{"compound": "bare Cu(100)", "system": "surface Cu atom (bonded to 8 Cu, and to O of the adsorbate; level with the adsorbate-free surface's top heavy atom; one of 4 alike) beside the adsorbed product of the step H2O → OH* + H* (H2O dissociates at a bond to H), coverage 0.99 per nm²", "method": "RPBE ΔSCF on r²SCAN+rVV10 geometries", "remark": "the product may have lower forms", "core-level Cu 2p3/2 binding energy (from the Fermi level, calibrated to one measured line) [eV]": 932.38, "core-level Cu 2p3/2 binding-energy shift (relative to the substrate's own line) [eV]": -0.43}